Computed values

According to LAK + Boltzmann transport with a constant mean free path, C15 Ni2Zr (r2SCAN structure) (remark: the same calculation in r2SCAN missed its lab check; the lattice has imaginary phonons at 295 K in one or more functionals; the mean Hall coefficient's sign depends on the scattering that is assumed) has a Hall carrier density at 295 K from the absolute value of the average Hall coefficient of 8.31 ×10²² cm⁻³ and a μ_H(295 K) per nm of mean free path of 0.614 cm²/(V s). According to r²SCAN+rVV10, the reaction MoO2Cl2 → MoO2Cl* + Cl* at a full inhibitor layer of 3-hexyne (bound by hexyne → C6H9* + ½ H2; 2.7 per nm²) on bare (111) face of copper (1.48 nm² cell) (remark: not checked against measurements) has a saddle-point energy relative to the isolated reactants of -1.62 eV, a change in transition-state energy due to the inhibitor (inhibited − uninhibited, most favorable site on each) of -0.25 eV and a reaction energy from the separated reactants to the adsorbed products of -1.62 eV. At the RPBE//rev-vdW-DF2 level, the reaction SiCl3CH3* → CH3* + SiCl3* on Si-terminated NbSi2(10-12) (remark: not checked against measurements) shows a ΔE_r (each adsorbed species calculated separately) of 0.02 eV. At the r2SCAN meta-GGA level, an O atom (bonded to 1 In and 2 Ga; 2.69 Å from the defect) at an O vacancy holding two H (charge +2; as one H on metal and a hydroxyl; the missing O was bonded to 1 In, 1 Ga and 2 Zn; nearest metals Ga at 1.8 Å, In at 2.1 Å, Zn at 2.4 Å, Zn at 2.5 Å and In at 3.5 Å) in amorphous InGaZnO4 generated with a cooling rate of 270 K/ps (remark: such values missed their lab check; a learned potential made the glass) shows a ¹⁷O NMR quadrupolar coupling parameter C_Q of 5.92 MHz and an asymmetry η_Q of the quadrupole coupling tensor of 0.51. At the HSE06 on r²SCAN geometries level, an In atom (bonded to 5 O; 3.52 Å from the defect) at an O vacancy holding two H (charge +2; as one H on metal and a hydroxyl; the missing O was bonded to 4 In; nearest metals In at 2.0 Å, In at 2.2 Å, In at 2.3 Å, In at 2.5 Å and Ga at 3.5 Å) in a-In–Ga–Zn–O with cation ratio In:Ga:Zn = 3:1:2 (remark: such values missed their lab check, which had only other elements; a learned potential made the glass; includes a lasting rearrangement of the glass) shows a ¹¹⁵In NMR quadrupolar coupling parameter C_Q of -269 MHz. At the HSE06 on r²SCAN geometries level, an O atom (bonded to 4 Zn; to 5 Zn without the defect; 2.49 Å from the defect) at an O vacancy (charge +2; the missing O was bonded to 4 Zn; nearest metals Zn at 2.1 Å, Zn at 2.5 Å, Zn at 2.6 Å, Zn at 2.7 Å and Zn at 3.7 Å) in amorphous In-Zn-O with In:Zn = 1:5 (remark: such values missed their lab check; a learned potential made the glass; includes a lasting rearrangement of the glass) shows a ¹⁷O NMR quadrupolar coupling parameter C_Q of 6.08 MHz. At the transition-state theory on ωB97M-V//r²SCAN+rVV10 level, (dimethylamino)trimethylsilane adsorbed on OH-terminated 4H-SiC(0001) (one OH per surface Si atom) (0.98 nm² cell) (remark: not checked against measurements; on the hexagonally stacked one of this polytype's two terraces) shows an Arrhenius activation energy E_a,des for desorption of the intact molecule, T = 250 °C of 0.58 eV, a log10 of the molecular desorption rate constant in s⁻¹ at 150 °C of 10.9 and a log10 of the molecular desorption rate constant in s⁻¹ at 250 °C of 12.3. According to r²SCAN+rVV10, a substrate-free HfO2 film 6 cation layers thick, cut parallel to the (110) plane of the tetragonal P42/nmc crystal (indexed on a 3.6 × 3.6 × 5.2 Å cell, bare, held to its symmetry) (remark: not checked against measurements; keeps its phase only while its symmetry is held; the k-mesh can miss a band edge) has a two-surface average ionization energy (IE) of 7.50 eV, a depth of the conduction band minimum below the vacuum level, averaged over both faces of 3.59 eV and a calculated band gap (counting any surface states) of 3.91 eV.